First-principles data

crystal, symmetry, observed, theory, result
Ga3SbAs2, #5, -, r2SCAN+rVV10, formation energy -0.34 eV/atom
Sb2S3, #166, "Sb2S3 (Pnma): cohesive energy = 3.12 eV per atom (heats of formation); Sb2S3 (stibnite, Pnma): density = 4.6276 g/cm³ (X-ray)", r2SCAN+rVV10, density 4.63 g/cm³; cohesive energy 3.21 eV/atom